{"formula": "CoIr₃Sb₄TeSe₃", "sg": "R3", "xc": "r2SCAN", "heat of formation [eV per atom]": -0.42}
{"formula": "yttrium indium gallium phosphide Y₆InGa₂P₃", "sg": "C2/m", "xc": "PBEsol", "heat of formation [eV per atom]": -1.06}
{"formula": "CuAgS₂C₂O₆F₆", "sg": "R3", "xc": "rVV10", "heat of formation [eV per atom]": -1.24}
{"formula": "SrCaAgBi", "sg": "F-43m", "xc": "r2SCAN", "heat of formation [eV per atom]": -0.69}
{"formula": "InSBr", "sg": "Pmn2₁", "xc": "optB88-vdW", "heat of formation [eV per atom]": -0.88}
{"formula": "Sc-Au-Pt-Zn compound ScAuPtZn", "sg": "F4̄3m", "xc": "PET-OMat-S (machine-learned potential)", "heat of formation [eV per atom]": -0.76}
{"formula": "Mg4VPAs6", "sg": "Cm", "xc": "r2SCAN", "heat of formation [eV per atom]": -0.35}
{"formula": "NiZnSn2O6", "sg": "R3", "xc": "r2SCAN", "heat of formation [eV per atom]": -1.62}
{"formula": "ordered ZrNbSn₀.₅Ge₀.₅", "sg": "Cmcm", "xc": "r2SCAN", "heat of formation [eV per atom]": -0.59}
{"formula": "titanium niobium nitride Ti₂Nb₂N₃", "sg": "I4/mmm", "xc": "PET-OMat-S (machine-learned potential)", "heat of formation [eV per atom]": -1.35}
{"formula": "GeSiC₃", "sg": "R3̄m", "xc": "r2SCAN+rVV10", "heat of formation [eV per atom]": 0.40}
{"formula": "Rb₂GeF₄Br₂", "sg": "I4/mmm", "xc": "PBEsol+D3(BJ)", "remark": "doubtful: it includes the strain energy of another functional's geometry", "heat of formation [eV per atom]": -2.33}
{"formula": "yttrium lutetium aluminum sulfide Y₂LuAlS₆", "sg": "R3", "xc": "MACE-MPA-0 (machine-learned potential)", "heat of formation [eV per atom]": -1.77}
{"formula": "MnGa₂S₂O₂", "sg": "C2", "xc": "LDA", "remark": "not the ground state", "heat of formation [eV per atom]": -1.28}
{"formula": "ordered Mg₀.₅Cd₀.₅ZnZr", "sg": "Imma", "xc": "r2SCAN", "heat of formation [eV per atom]": -0.14}
{"formula": "Rh2In3Sn", "sg": "Fmm2", "xc": "BEEF-vdW", "heat of formation [eV per atom]": -0.33}
{"formula": "Ta3NbW4", "sg": "Cmmm", "xc": "OFR2", "remark": "doubtful: it includes the strain energy of another functional's geometry", "heat of formation [eV per atom]": -0.08}
{"formula": "Ba-Ca-Zn-Ag compound BaCaZnAg", "sg": "Amm2", "xc": "WC", "remark": "doubtful: it includes the strain energy of another functional's geometry", "heat of formation [eV per atom]": -0.21}
{"formula": "NaGeN", "sg": "P63mc", "xc": "HSE06", "remark": "doubtful: it includes the strain energy of another functional's geometry", "heat of formation [eV per atom]": -0.16}
{"formula": "ordered MgS₀.₂₅Se₀.₇₅", "sg": "Amm2", "xc": "SevenNet-l3i5 (machine-learned potential)", "heat of formation [eV per atom]": -1.28}
{"formula": "Na-Cu-Bi compound Na₂CuBi", "sg": "Cmcm", "xc": "PBEsol", "heat of formation [eV per atom]": -0.16}
{"formula": "Be4Se3S", "sg": "Amm2", "xc": "r2SCAN-L", "heat of formation [eV per atom]": -0.89}
{"formula": "InAl₂BAs₄", "sg": "R3m", "xc": "LAK", "remark": "doubtful: it includes the strain energy of another functional's geometry", "heat of formation [eV per atom]": -0.19}
{"formula": "BiSF", "sg": "P3m1", "xc": "r2SCAN+rVV10", "heat of formation [eV per atom]": -1.40}